Calculated properties

According to hybrid DFT (HSE06), CsRb2Cr3Se6 (Cm) has a formation energy per atom of -1.05 eV/atom. According to DFT (r2SCAN), a Va_S^0 center (next to 2 Sr and 3 Y) in Cu1 S3 Sr1 Y1 (P21/m, #11) (36-atom cell) has a total spin moment per cell of 0.000 μB and a max. atomic spin moment m_s of 0.000 μB. At the DFT (r2SCAN) level, a neutral Fe-on-V antisite in V2FePt6 (P-62m) (27-atom cell) (remark: not the ground state; doubtful) shows a density of states within about 0.4 eV of the Fermi energy of 0.697 states/eV per atom, a spin polarization P close to the Fermi level of -21.35 %, a total spin moment per cell of 10.11 μB and a max. atomic spin moment m_s of 3.224 μB. At the DFT (r2SCAN) level, Al3 Fe1 Si2 Zr3(10-10) (P-62m, #189) (22.8 Å film) shows a WF of 3.61 eV. According to hybrid DFT (HSE06), P substituting for Se (site 2 of 2) in Ba5SSe4 (Immm) (1 in 20) has a substitutional energy of 3.31 eV. At the MACE-MPA-0 (machine-learned potential) level, Ni4 Ta3 (I4/mmm, #139) shows a K_0 of 171 GPa. According to DFT-LDA, substitutional Br on the As site in chalcopyrite As₂SiZn (1 in 16) has a computed occupied-unoccupied gap of 0.266 eV. According to DFT (r2SCAN), S substituting for Se in Y8BiTe4Se3 (R-3m) (1 in 6) has a density of states within about 0.4 eV of the Fermi energy of 0.415 states/eV per atom.